Computed values

[MS-B86bl] Pt1 Te6 V2, neutral Pt_V in a sheet, supercell of 27 atoms (remark: doubtful): total spin magnetic moment of the cell = 6.982 μ_B
[DFT (PBEsol)] C1 Cr1 Hf1 N1 [P3m1]: average DOS within approximately ±0.4 eV of the Fermi level = 0.525 states/eV per atom, spin polarization P close to the Fermi level = 54.79 %, maximum local spin moment = 2.031 μ_B